Computed values

Cl-terminated Si$_{0.5}$Ge$_{0.5}$(100)-(2×1) (one Cl per dimer atom), surface Ge atom (bonded to 3 Si, and to N of the adsorbate; 2.1 Å below the adsorbate-free surface's top heavy atom) beside intact adsorbed pyridine, adsorbate coverage of 0.82 per nm² | r2SCAN+rVV10 (remark: one random arrangement of the alloy; a bond of the surface opens) | smallest bond length d(Ge–Si): 2.40 angstrom | largest bonded Ge–Si distance: 2.45 angstrom | length of the Ge-N bond to the adsorbed species: 2.00 angstrom
hafnium dioxide [Pca2$_{1}$], strontium incorporated on the hafnium sublattice neighboring a hydrogen interstitial defect, lowest-energy configuration for each charge state | DD-r2SCAN (remark: not checked against measurements) | lowest eigenvalue of the elastic dipole tensor in charge state -3, with the Fermi level at the VBM (positive for lattice expansion): 16.1 eV | intermediate principal component of the defect elastic dipole in charge state -3, Fermi energy at the valence-band maximum, positive for a defect that expands the host: 23.4 eV | maximum principal elastic dipole, charge -3, E$_{F}$ − E$_{VBM}$ = 0 (positive for expansion): 37.5 eV
Ga-Zn-O in the amorphous phase (Ga:Zn at. ratio 5:1), Zn atom (bonded to 4 O; 3.67 Å from the defect) at interstitial H (charge -1; as H on metal; nearest metals Ga at 1.6 Å, Zn at 1.9 Å, Ga at 3.0 Å, Ga at 3.2 Å and Ga at 3.2 Å) | HSE06 on r2SCAN geometries (remark: such values missed their lab check; a learned potential made the glass; usually not the lowest form at this charge) | nuclear quadrupole coupling constant C_Q of ⁶⁷Zn: 34.2 MHz
amorphous InGaZnO_x (In/Ga/Zn molar ratio 2/3/1), Ga atom (neighbours O at 1.81, 1.81, 1.84 and 1.86 Å; nearest metal Ga at 3.16 Å), no defects, quench #6 | HSE06 ΔSCF on r2SCAN geometries (remark: not checked against measurements; a learned potential made the glass) | ΔE$_{B}$(Ga 2p) with respect to the pristine-film Ga average: 0.15 eV
amorphous In-Ga oxide (In:Ga = 2:1), O atom (bonded to 4 In; 3.57 Å from the defect) at interstitial H (charge +1; as a hydroxyl; nearest metals In at 2.5 Å, Ga at 2.6 Å, In at 2.6 Å, Ga at 2.8 Å and In at 2.8 Å) | r2SCAN meta-GGA (remark: such values missed their lab check; a learned potential made the glass) | electric quadrupole coupling constant C_Q of the O-17 nucleus: -2.99 MHz | quadrupole asymmetry parameter η: 0.24
gaseous S(OiPr)2⁺, doublet, cation of: diisopropoxosulfur | ωB97X-D3(BJ) | zero-point energy: 5.417 eV
Si$_{2}$H$_{6}$* scission to SiH$_{3}$SiH$_{2}$* + H* over Ni-terminated δ-phase Ni$_{2}$Si (100) (lattice axes b < a < c) carrying 2.9 preadsorbed CH$_{2}$CHCH$_{2}$ per nm², periodic surface cell of 1.05 square nanometres | harmonic transition-state theory on r2SCAN+rVV10//rev-vdW-DF2 (remark: the same calculation in rev-vdW-DF2 missed its lab check on clean surfaces' barriers; the layer rearranges into a higher form than its reference, and a lower one may exist) | log10 of the reactive sticking probability at 300 °C, assuming no blocking by the layer: 0.0
zinc(II) selenide, vacancy on the selenium sublattice, net magnetization 1 μB (q = +1), 0 μB (q = 0) | r2SCAN meta-GGA (remark: one charge is never the lowest (negative U); from an extrapolated curve; such values missed their lab check) | Franck–Condon energy E$_{FC}$ in final charge state +1, from the ground-state geometry of initial charge state 0: 1.19 eV
alpha-AlF$_{3}$ (01$\bar{1}$2), 5-fold coordinated site, ligand transfer F* + SiCl3(CH3) → Cl* + SiFCl2(CH3), which hands Cl to a top Al atom (originally bonded to 5 F), in-plane supercell area: 1.92 nm2 | ωB97M-V//r2SCAN+rVV10 (remark: not checked against measurements) | binding energy of the reactant on the surface before reaction (negative if bound): -0.84 eV | energy of the adsorbed product state with respect to the separated reactants: -0.83 eV
SiH2(NEt2)2 adsorbed on bare Pd(111), associative (non-dissociative) adsorption at 0.61 nm⁻² | rev-vdW-DF2 (remark: the same calculation in r2SCAN+rVV10 missed its lab check; at best metastable, as a reacted form is lower in r2SCAN+rVV10) | adsorption energy, negative when adsorption is favourable: -1.33 eV
Al$_{7}$BN$_{8}$ [Cm], molybdenum interstitial defect, atomically ordered alloy, each species in equilibrium with its pure elemental phase | rev-vdW-DF2 with HSE06 band edges (remark: a lower state may be missing; not checked against measurements) | formation energy (E$_{F}$ = E$_{g}$/2): 4.65 eV | equilibrium charge state for a mid-gap Fermi level: 0.00 e
breaking of the In-As bond in a cluster model of InAs, In(OH)$_{2}$(H$_{2}$O)-AsH$_{2}$, on reaction with HBr in the aqueous phase, 3 additional explicit water molecules, 1 M preassociated etchant, incoming ligand binds to the metal first | LC-ωPBE-D3(BJ)/SMD//B3LYP-D4 (remark: this method missed its lab check; includes the metal's uptake of water; the metal may hold too few waters) | Gibbs free energy of the first transition state (In-Br bond formation) relative to the separated reactants at 25 °C: -34.5 kJ/mol | Gibbs free energy of the product complex relative to the separated reactants at 25 °C: -28.7 kJ/mol
gallium(III) nitride, aluminum incorporated on the gallium sublattice neighboring a nitrogen interstitial, charge +3, C3v symmetry, atom: the defect's N, with 1 N and 1 Al as neighbours | r2SCAN meta-GGA | ∠N–N–Al: 180 deg
bare (001) surface of the monoclinic polymorph of ZrO$_{2}$, ordered monolayer of the alcohol C4H10O (R-OH → RO* + H*, R = butyl, H* on a surface anion), 3.73 molecules/nm², 1 per cell | r2SCAN+rVV10 on rev-vdW-DF2 geometries (remark: this kind of calculation missed its lab check; such changes were mostly too negative; the surface may rebuild to a lower form) | work function shift ΔΦ on coating (vacuum-level step, excluding band bending): -1.27 eV
cubic yttrium(III) oxide, calcium incorporated on the yttrium sublattice, charge 0, spin 1/2, on the Y site with 6 O at a mean 2.28 Å, about C1 symmetry, nucleus: Ca with 6 O at 2.29 to 2.52 Å, part of the defect, 2.52 Å from the atom with the most spin | HSE06 hybrid DFT (remark: a lower, rearranged state exists; the isotropic part lacks core polarization) | ⁴³Ca Fermi-contact hyperfine constant: 1.03 MHz | anisotropic ⁴³Ca hyperfine constant b (A∥ = a + 2b): -0.67 MHz
HfCp(NMe2)3 adsorbed on bare GaAs(110), associative (non-dissociative) adsorption at 0.74 nm⁻² | RPBE-D3//r2SCAN+rVV10 (remark: the same calculation in r2SCAN+rVV10 missed its lab check) | adsorption energy, negative when adsorption is favourable: -1.04 eV
α-aluminium oxide, lanthanum incorporated on the aluminum sublattice neighboring zirconium incorporated on the aluminum sublattice, lowest-energy configuration for each charge state | r2SCAN meta-GGA (remark: its two charges lie on unlike sites or axes; not checked against measurements) | acceptor ionization energy (0/-1): 6.17 eV | pressure coefficient of the energy separation from the VBM up to the (0/-1) level: 20 meV/GPa | pressure derivative of the (0/-1) level depth below the conduction-band minimum: 30 meV/GPa
Li on W's site in amorphous WSi2, mean over sites | RPBE on r2SCAN geometries (remark: not checked against measurements; a learned potential made the glass) | substitution energy with bulk Li and bulk W as reference states: 0.65 eV
disilicon dinitride oxide [Cmc2$_{1}$], bismuth incorporated on the silicon sublattice, charge 0, spin 1/2, about C1 symmetry, nucleus: N with 2 Si at 1.69 to 1.70 Å and 1 Bi at 2.12 Å, 3.46 Å from the atom with the most spin | HSE06 hybrid DFT | isotropic ¹⁴N hfcc: 22.5 MHz | ¹⁴N anisotropic hyperfine constant b (A∥ = a + 2b): 3.69 MHz | ¹⁴N nuclear quadrupole coupling constant: -2.71 MHz | η: 0.53 | ∫(ρ↑ − ρ↓) dV over the atom's Voronoi cell: 0.066 electrons | spin-up minus spin-down s occupation in the atom's PAW sphere: 0.008 electrons
amorphous In-Ga-Zn oxide (In:Ga:Zn = 2:1:3), In atom (neighbours O at 2.07, 2.14, 2.14, 2.20, 2.23 and 2.62 Å; nearest metal Zn at 2.86 Å; 2.53 Å from the defect) at interstitial H (charge +1; as a hydroxyl; nearest metals Zn at 2.4 Å, In at 2.5 Å, Zn at 2.7 Å, In at 2.7 Å and Ga at 3.0 Å) | r2SCAN meta-GGA (remark: such values missed their lab check, which had only other elements; a learned potential made the glass; includes a lasting rearrangement of the glass) | nuclear quadrupole interaction constant C_Q(¹¹⁵In): -193 MHz | quadrupole asymmetry parameter η: 0.47
4H-SiC [P63mc], interstitial Ru, 4H polytype, charge -1, spin 1/2, about C1 symmetry, nucleus: C with 4 Si at 1.85 to 1.89 Å, 4.7 Å from the atom with the most spin | r2SCAN on HSE06 geometries (remark: in a test radical the isotropic part was over 25% off the all-electron value) | isotropic ¹³C hyperfine coupling constant: 24.1 MHz | anisotropic ¹³C HFC A$_{aniso}$ (A∥ = A$_{iso}$ + 2A_aniso): 2.18 MHz
gaseous WF2(NH2), name: amidodifluorotungsten | binary-encounter-Bethe (BEB) theory on G0W0 levels//ωB97X-D3(BJ) (remark: not checked against measurements; a ground state's spin is unsure) | total electron impact ionisation cross-section at 50 eV: 9.96 Å² | total electron impact ionisation cross-section at 70 eV: 10.7 Å² | total electron impact ionisation cross-section at 100 eV: 10.7 Å² | total electron impact ionisation cross-section at 200 eV: 8.94 Å² | total electron impact ionisation cross-section at 500 eV: 5.52 Å² | total electron impact ionisation cross-section at 1000 eV: 3.42 Å²
reaction SnCl$_{4}$(OH$_{2}$)(g) + e⁻ → SnCl$_{3}$(OH$_{2}$)⁺(g) + Cl(g) + 2e⁻ | CCSD(T)//ωB97X-D3(BJ) (remark: not checked against measurements) | thermochemical threshold at 0 K: 10.80 eV
Mo3Si [Pm-3n], Os migration by the vacancy mechanism, on Mo's site, paired with a vacancy of Mo | r2SCAN meta-GGA (remark: not checked against measurements) | binding energy of the solute–vacancy pair (positive values mean binding): 0.46 eV